Computed values

| formula | symmetry | method | static εr |
|---|---|---|---|
| Cs₂CdCl₂Br₂ | I4/mmm, #139 | r2SCAN | 7.0 |
| BaTiP₂O₈ | P-3m1, #164 | r2SCAN | 14.7 |